Compound  Space group  Functional  Remark  Mixing energy relative to RuMo<sub>3</sub>Si<sub>8</sub> and RuIr<sub>3</sub>Si<sub>8</sub> in the Cmmm structure [meV/atom]
RuMoIr2Si8  P2/m  DFT (PBEsol)  doubtful: the cell and its end members may not have kept one structure  83.90